Within r2SCAN, t-HfO2 (+1% axial strain in the [110] direction) is found to have an energy relative to the unstrained cell of 1.575 meV/atom and a uniaxial stress, positive in tension of 4.556 GPa.

Bi2S2Se (R-3m) (+0.8% uniaxial strain along [1-100]) was studied in rev-vdW-DF2, where its energy relative to the unstrained cell equals 0.338 meV/atom and its uniaxial stress, positive in tension equals 0.497 GPa.

monoclinic Cu2SiS3 ([010]–[100] shear strain: +5.4%) was studied in PBEsol, where its energy relative to the unstrained cell equals 6.594 meV/atom and its shear stress equals 2.281 GPa.

Within MACE-MPA-0 (machine-learned potential), HfZrCo2Zn (Imm2) (+2.25% uniaxial strain along [010], other dimensions held) is found to have an energy relative to the unstrained cell of 5.381 meV/atom and a uniaxial stress, positive in tension of 4.743 GPa.

S (P3221) (+3.6% shear strain between [1-100] and [11-20]) was studied in rVV10, where its energy relative to the unstrained cell equals 0.655 meV/atom and its shear stress equals 0.243 GPa.

plattnerite (PbO2) (+1.5% [100] uniaxial strain, lateral dimensions fixed) was studied in LDA, where its energy relative to the unstrained cell equals 1.356 meV/atom and its uniaxial stress, positive in tension equals 2.432 GPa.

Rb2NaP (P6_3/mmc, no. 194) ((0001) in-plane biaxial strain of -1.5%) was studied in r2SCAN, where its energy relative to the unstrained cell equals 1.768 meV/atom and its mean in-plane stress, positive in tension equals -0.565 GPa.

CdZnSe2 (P-4m2) (+2% biaxial strain in the (001) plane) was studied in Stillinger-Weber (force field), where its energy relative to the unstrained cell equals 6.308 meV/atom and its mean in-plane stress, positive in tension equals 1.966 GPa.

chalcopyrite ZnSnSb2 ((110) in-plane biaxial strain of -0.75%) was studied in r2SCAN, where its energy relative to the unstrained cell equals 1.128 meV/atom and its mean in-plane stress, positive in tension equals -0.766 GPa.

Within PET-OMat-S (machine-learned potential), CaZn4Se4Te (Imm2, no. 44) ([100]–[010] shear strain: +4.5%) is found to have an energy relative to the unstrained cell of 1.935 meV/atom and a shear stress of 0.496 GPa.

ordered Cd0.2Zn0.8Se0.8Te0.2 (R3m, no. 160) ((11-20) in-plane biaxial strain of +0.8%) was studied in PBEsol, where its energy relative to the unstrained cell equals 0.957 meV/atom and its mean in-plane stress, positive in tension equals 0.808 GPa.

Within PBEsol, AlN (F-43m) (-1.5% uniaxial strain along [111]) is found to have an energy relative to the unstrained cell of 3.152 meV/atom and a uniaxial stress, positive in tension of -6.295 GPa.

zincblende MgTe ((001)-plane biaxial strain: +2.4%, cell clamped out of plane) was studied in MACE-MPA-0+D3(BJ) (machine-learned potential), where its energy relative to the unstrained cell equals 10.08 meV/atom and its mean in-plane stress, positive in tension equals 1.898 GPa.

ordered Ge0.5SiSn0.5PbC2 (P1, no. 1) (+1% [001] uniaxial strain, lateral dimensions fixed) was studied in PET-MAD-S 1.6 (machine-learned potential), where its energy relative to the unstrained cell equals 1.167 meV/atom and its uniaxial stress, positive in tension equals 2.264 GPa.

Within PBEsol, ordered BaS0.25Se0.75 (Cmmm, no. 65) ((100) in-plane biaxial strain of -1.2%) is found to have an energy relative to the unstrained cell of 2.463 meV/atom and a mean in-plane stress, positive in tension of -0.977 GPa.

Within PET-MAD-S 1.6 (machine-learned potential), Ba2H3Br (P-3m1, no. 164) ([11-20]–[1-100] shear strain: +1.5%) is found to have an energy relative to the unstrained cell of 0.340 meV/atom and a shear stress of 0.344 GPa.

GeAsSe (Pnna, no. 52) (+1.5% axial strain in the [010] direction) was studied in rVV10, where its energy relative to the unstrained cell equals 0.851 meV/atom and its uniaxial stress, positive in tension equals 0.686 GPa.

ordered Sc0.5In0.25Al0.25N (P2/m, no. 10) (+3.6% axial strain in the [100] direction) was studied in r2SCAN, where its energy relative to the unstrained cell equals 13.17 meV/atom and its uniaxial stress, positive in tension equals 10.32 GPa.

Ca3Cu2Zn2P4 (P-3m1, no. 164) (-4.5% axial strain in the [0001] direction) was studied in PET-MAD-S 1.6 (machine-learned potential), where its energy relative to the unstrained cell equals 11.75 meV/atom and its uniaxial stress, positive in tension equals -4.475 GPa.

Within PBEsol, monoclinic ZrO2 (P21/c) (-3.6% uniaxial strain along [010], other dimensions held) is found to have an energy relative to the unstrained cell of 18.59 meV/atom and a uniaxial stress, positive in tension of -11.99 GPa.

ZrS2 (R-3m) (-2% biaxial strain in the (0001) plane) was studied in r2SCAN+D3(BJ), where its energy relative to the unstrained cell equals 10.17 meV/atom and its mean in-plane stress, positive in tension equals -3.581 GPa.

ordered Mg0.6Zn0.4O (I4/mmm, no. 139) ([001]–[100] shear strain: +1.8%) was studied in LDA, where its energy relative to the unstrained cell equals 1.169 meV/atom and its shear stress equals 2.254 GPa.

Within r2SCAN, zircon (ZrSiO4) ((110) in-plane biaxial strain of -1%) is found to have an energy relative to the unstrained cell of 2.461 meV/atom and a mean in-plane stress, positive in tension of -3.401 GPa.

Na3AuO (Pm-3m, no. 221) ((001)-plane biaxial strain: +3%, cell clamped out of plane) was studied in PBEsol+D3(BJ), where its energy relative to the unstrained cell equals 9.252 meV/atom and its mean in-plane stress, positive in tension equals 2.608 GPa.